Crystal; Symmetry; Case; Functional; Remark; Fermi contact hyperfine parameter a of ¹¹⁵In [MHz]; ¹¹⁵In anisotropic HF coupling A_aniso (A∥ = A_iso + 2A_aniso) [MHz]
InGaZnO4; P2/m; interstitial F next to interstitial H, Ga and Zn ordered in rows, charge +1, spin 1/2, about C1 symmetry, nucleus: In with 6 O at 2.15 to 2.26 Å, 3.16 Å from the atom with the most spin; PBEsol on HSE06 geometries; "a lower, rearranged state exists; the isotropic part lacks core polarization"; -14.1; -0.19
bixbyite In2O3; Ia-3; Mg on In's site, charge 0, spin 1/2, on the In site with 6 O at a mean 2.19 Å, about C2 symmetry, nucleus: In with 6 O at 2.12 to 2.23 Å, 2.23 Å from the atom with the most spin, mean of 2 alike; HSE06; "a lower, rearranged state exists; the isotropic part lacks core polarization"; -60.0; -1.57
zinc-blende InP; -; P interstitial, charge +2, spin 1/2, about C3v symmetry, nucleus: In with 4 P at 2.55 to 2.57 Å, 5.76 Å from the atom with the most spin; PBEsol on HSE06 geometries; "this charge is never the stable one; the isotropic part lacks core polarization"; 37.3; 6.18
4H-SiC; -; In substitutional on Si, 4H polytype, charge 0, spin 1/2, on the hexagonal site of Si, about C1 symmetry, nucleus: In with 4 C at 2.10 to 2.18 Å, part of the defect, 2.18 Å from the atom with the most spin; DD-PBE0 on HSE06 geometries; the isotropic part lacks core polarization; -233; 61.4